Simulation summary

formula & space group & case & theory & remark & result \\
\hline
AuIrSc$_{4}$ & P4/mmm, no. 123 & - & TM & - & E$_{form}$ -0.5 eV/atom \\
B$_{2}$Ba$_{2}$CdO$_{6}$ & C2/m, no. 12 & +3% axial strain along [010] at fixed cross-section & PET-OMat-S (machine-learned potential) & - & strain-induced change in total energy 7.077 meV atom⁻¹; uniaxial stress σ (positive in tension) 5.050 GPa \\
KS$_{7}$Se & Cm, no. 8 & - & HSE12 & - & electronic DOS in a window of about ±0.2 eV centered on the Fermi energy 0.257 states/eV per atom \\
CdS$_{2}$Se$_{4}$Zn$_{5}$ & P1, no. 1 & - & optB88-vdW & doubtful: it includes the strain energy of another functional's geometry & E$_{form}$ -0.8 eV/atom \\
GaPS2TeSe & P1 & - & PET-OMAD-S (machine-learned potential) & - & average volume per atom 25 Å3/atom \\
BCFe$_{2}$ & Amm2, no. 38 & - & DFT-PBEsol & - & bulk modulus K 314 GPa \\
Ga$_{2}$N$_{4}$SnZn & I$\bar{4}$, no. 82 & - & DFT-PBEsol & doubtful & ε$_{∞}$ (isotropic average) 7.309; long-wavelength refractive index n$_{∞}$ averaged over polarisation directions 2.704 \\
Ba3Fe2PbSe9 & P-3m1 & - & DFT-PBEsol & - & average volume per atom 27 Å3/atom \\
fluorite-type nickel disilicide & - & - & MACE-MPA-0 (machine-learned potential) & - & minimum optical phonon frequency ω$_{min}$ at the Γ point (imaginary modes negative) 262.5 cm^-1 \\
BaV2As2O11 & R-3m & on the lattice of BaTa2As2O11 & DFT (r2SCAN) & - & calculated minimum vertical band gap 0.602 eV \\
Be$_{2}$CaN$_{2}$ & I4/mcm, no. 140 & - & PET-OMAD-S (machine-learned potential) & - & elastic modulus C$_{44}$ 45.08 GPa; ν$_{VRH}$ 0.251; polycrystalline P-wave velocity 8.520 km s⁻¹; polycrystalline transverse sound velocity 4.911 km s⁻¹; Θ$_{D}$ (elastic) 746.5 K \\
Eu2O2Se & P-3m1 & - & DFT-PBEsol & without LO-TO splitting & highest phonon wavenumber at q = 0 (without LO–TO splitting) 395 cm^-1 \\
Cu$_{10}$PtRh & C2/m, no. 12 & - & PBEsol+DMFT & - & largest paramagnetic-state d-shell local moment at long times 0.098 Bohr magnetons; maximum instantaneous local moment of a d shell 1.092 Bohr magnetons; quasiparticle mass enhancement 1.056 \\
AlGePt$_{2}$ & Pmc2$_{1}$, no. 26 & - & PET-OMAD-S (machine-learned potential) & - & E$_{form}$ -0.7 eV/atom \\
PRhTa & P$\bar{6}$2m, no. 189 & - & DFT-PBEsol & - & E$_{form}$ -0.9 eV/atom \\
La$_{3}$Rb$_{3}$S$_{3}$SeTe$_{2}$ & Cm, no. 8 & - & DFT-PBEsol & - & minimum optical phonon frequency ω$_{min}$ at the Γ point (imaginary modes negative) 54.85 cm^-1; ε$_{∞}$ (isotropic average) 5.531; long-wavelength refractive index n$_{∞}$ averaged over polarisation directions 2.352 \\